Compound, Space group, Case, Functional, "Closest platinum–sulfur distance, charge state +1 [Å]", Displacement of Pt from the lattice site in charge state +1 [Å], "Closest platinum–sulfur distance, charge state 0 [Å]", Displacement of Pt from the lattice site in charge state 0 [Å], "Closest platinum–sulfur distance, charge state -2 [Å]", Displacement of Pt from the lattice site in charge state -2 [Å]
Ge4SeS3, P-1, "platinum replacing germanium, ordered alloy, Wyckoff 2i, site coordination 2 S + 1 Se, d_avg = 2.48 Å", r2SCAN+rVV10, 2.39, 0.86, 2.33, 1.47, 2.34, 0.99